DFT (LDA) run on InAl2GaO6 (R3) (remark: doubtful: it includes the strain energy of another functional's geometry) finished: energy of mixing from InGa3O6 and InAl3O6 in the R3 structure = -2.620 meV/atom